| formula | space group | functional | remark | energy of mixing ΔE$_{mix}$ (reference states: BaO and MgO, both in space group P63/mmc) [meV atom⁻¹] |
|---|---|---|---|---|
| BaMgO2 | Pmma | PBEsol+D3 | doubtful: it includes the strain energy of another functional's geometry | 541.7 |
| Mg$_{7}$BaO$_{8}$ | P-6m2 | PBEsol | doubtful: the cell and its end members may not have kept one structure | 222.1 |